Computed values

Formula & Case & Method & Closest silver–oxygen distance, charge state +1 [Å] & off-center distance of the Ag dopant, charge state +1 [Å] & Closest silver–oxygen distance, charge state 0 [Å] & off-center distance of the Ag dopant, charge state 0 [Å] \\
\hline
LiNbO3-type LiTaO₃ & silver dopant on a lithium site & DD-RSH-CAM & 2.12 & 0.03 & 2.20 & 0.46 \\